compound & symmetry & case & functional & remark & result & measured \\
\hline
In3Te & Pnma & (110) surface, 8.8 Å film & DFT (PBEsol) & doubtful & density of states N(E) averaged over approximately EF ± 0.2 eV 0.245 states/eV per atom & - \\
triclinic Pd8SnAs2 & P-1, no. 2 & (100) surface, slab thickness = 8.9 Å & DFT (r2SCAN) & - & workfunction 4.8 eV & - \\
Al3BP4 & Cm & - & DSH & - & computed bandgap 1.9 eV & - \\
monoclinic ordered Zn2Sn0.5Ge0.5O4 & C2/m, no. 12 & neutral vacancy on the oxygen sublattice (next to 1 Sn and 3 Zn), calculated in a cell of 28 atoms & DD-RSH-CAM & - & computed largest eigenvalue gap in the neighborhood of the Fermi level 3.468 eV; computed energy separation between the highest filled and lowest empty states 3.468 eV & - \\
hexagonal InSnSb & P63mc, no. 186 & (11-20) surface, slab thickness = 4.2 Å & HISS & doubtful: it includes the strain energy of another functional's geometry & specific surface energy 0.4 J m⁻² & - \\
hexagonal Sr2NiCu & P63/mmc, no. 194 & - & DFT (PBEsol) & without LO-TO splitting & highest-frequency Γ mode without LO–TO splitting 212 cm⁻¹ & - \\
tetragonal AgCu5 & P4/mmm, no. 123 & neutral vacancy on the copper sublattice (site 1 of 3), 54-site supercell, μ_Ag at the Ag-rich limit & hybrid DFT (HSE06) & doubtful: it includes the strain energy of another functional's geometry & E_form 1.0 eV & - \\
Cs2SnBr4I2 & I4/mmm & (100) surface, 4.0 Å film & DFT (r2SCAN) & - & E_vac − E_VBM 6.5 eV & - \\
Sn2WMo2S10 & P1 & neutral W-on-Mo antisite, 30-atom cell & hybrid DFT (HSE06) & - & computed largest eigenvalue gap in the neighborhood of the Fermi level 0.758 eV; computed energy separation between the highest filled and lowest empty states 0.758 eV & - \\
trigonal Nb2MoCN2 & P3m1, no. 156 & neutral nitrogen antisite on the carbon site, calculated in a cell of 24 atoms & hybrid DFT (HSE06) & - & density of states N(E) averaged over approximately EF ± 0.4 eV 0.089 states/eV per atom & - \\
BaMgPdAl & R3m & Ga substituting for Al, 1 in 8 & r2SCAN+SOC & doubtful: it includes the strain energy of another functional's geometry & substitution energy -0.2 eV & - \\
orthorhombic PbB4O7 & Pmn21, no. 31 & sulfur at the oxygen position (site 1 of 4), 1 out of 28 & SCAN & doubtful: it includes the strain energy of another functional's geometry & substitution energy 4.9 eV & - \\
monoclinic Ca2ScCu9 & C2/m, no. 12 & (100) surface, slab thickness = 12.2 Å & DFT (r2SCAN) & - & workfunction 3.2 eV & - \\
tetragonal ZrPdIn2 & P4/mmm, no. 123 & neutral zirconium antisite on the palladium site, 32-atom supercell, elemental reference states & SCAN+rVV10 & doubtful: it includes the strain energy of another functional's geometry & E_form 1.2 eV & - \\
orthorhombic ordered Mg0.5Hg0.5S & Pna21, no. 33 & (100) surface, slab thickness = 14.2 Å & hybrid DFT (HSE06) & - & conduction band minimum below the vacuum level 4.1 eV & - \\
tetragonal BaGeAs2 & I-42d, no. 122 & - & hybrid DFT (HSE06) & - & lattice parameter a 7.457 Å; unit-cell parameter c 8.191 Å; calculated density 5.246 g/cm³; nearest-neighbor distance averaged over all atoms 2.655 Å; min. internuclear distance 2.434 Å & - \\
monoclinic Ni7In3 & C2/m, no. 12 & (010) surface, slab thickness = 3.8 Å & DFT (PBEsol) & - & specific surface energy 1.7 J m⁻² & - \\
orthorhombic ordered CaRh2In0.5Ga1.5 & C222, no. 21 & lanthanum at the calcium position, 1 out of 6 & DFT (PBEsol) & - & substitution energy -0.7 eV & - \\
BaSr2Mg & C2/m & neutral C interstitial, 32-atom cell & HISS & - & density of states N(E) averaged over approximately EF ± 0.4 eV 0.947 states/eV per atom & - \\
orthorhombic ordered Mg0.5Cd0.5S & Pmmn, no. 59 & (010) surface, slab thickness = 13.2 Å & PET-OMat-S (machine-learned potential) & - & specific surface energy 0.3 J m⁻² & - \\
monoclinic ordered W0.75Mo0.25Se0.75Te1.25 & Cm, no. 8 & bismuth at the selenium position (site 3 of 3), 1 out of 6 & DFT (r2SCAN) & doubtful: the moment doesn't fit the electron count, so bands are partly filled on this k-mesh & M_tot per cell 0.735 μB; maximum site-projected spin moment 0.202 μB & - \\
Sc2Ni6Si & P-3m1 & (0001) surface, 5.3 Å film & DFT (PBEsol) & - & workfunction 4.8 eV & - \\
rhombohedral Pd3Te8 & R-3, no. 148 & neutral tellurium antisite on the palladium site, calculated in a cell of 33 atoms & rev-vdW-DF2 & - & density of states N(E) averaged over approximately EF ± 0.4 eV 0.527 states/eV per atom & - \\
orthorhombic AgSbS2 & Pnma, no. 62 & (100) surface, slab thickness = 9.3 Å & hybrid DFT (HSE06) & - & computed bandgap 1.6 eV & bulk AgSbS2 (phase not stated): band gap = 1.73 eV \\
TiAuAl & - & (11-20) film, ~11 Å thick, outermost Al replaced by Sn & DFT (r2SCAN) & doubtful & workfunction 4.5 eV & - \\
Ti2AlC MAX phase & P63/mmc, no. 194 & gold at the titanium position, 1 out of 16 & vdW-DF3-opt2 & - & density of states N(E) averaged over approximately EF ± 0.4 eV 0.499 states/eV per atom & - \\
monoclinic Pb5CdSe6 & C2/m, no. 12 & - & BLYP & - & computed bandgap 0.8 eV & - \\
Hf3Ti2S5Se5 & Cm & sheet, 2 layers & HSE06+D3(BJ) & - & E_vac − E_VBM 6.1 eV & - \\
tetragonal Rb2HgO2 & I4/mmm, no. 139 & (110) surface, slab thickness = 5.8 Å & DFT-LDA & doubtful: it includes the strain energy of another functional's geometry & specific surface energy 0.2 J m⁻² & - \\
monoclinic ordered Sc0.375In0.375Ga0.25N & C2/m, no. 12 & neutral vacancy on the indium sublattice (site 1 of 2), 48-atom supercell, elemental reference states & DFT (PBEsol) & doubtful & E_form 4.2 eV & - \\
rhombohedral CoAg2Cu & R3m, no. 160 & (11-20) surface, slab thickness = 6.8 Å & DFT (r2SCAN) & - & density of states N(E) averaged over approximately EF ± 0.2 eV 0.403 states/eV per atom; spin polarisation near the Fermi level -29.16 %; maximum site-projected spin moment 2.068 μB & - \\
trigonal Pd2In3 & P-3m1, no. 164 & lead at the indium position (6-fold site), 5.56% Pb doping & MS-PBEl & - & density of states N(E) averaged over approximately EF ± 0.4 eV 0.284 states/eV per atom & - \\